Simulation summary

Compound  Case  Theory  Force pulling the F back (at 6.72 fs) [eV/Å]  Force pulling the F back (at 14.71 fs) [eV/Å]  Force pulling the F back (at 23.71 fs) [eV/Å]  Force pulling the F back (at 34.21 fs) [eV/Å]  Force pulling the F back (at 47.71 fs) [eV/Å]  Force pulling the F back (at 62.71 fs) [eV/Å]
slab of Si(100)-(2×1) with the dimer atoms capped by one OH each along one side of the row and one H each along the other, and 2.5 OH per nm² subsequently exchanged for F  recoil ejection of F from the surface, single trajectory, F bonded to 1 surface Si atom and 0.60 Å lower than the highest atom, given 6.895 eV of kinetic energy along the outward normal, 1.18 nm² supercell, T = 0 K  r2SCAN molecular dynamics  3.82  2.93  2.06  1.12  0.55  0.26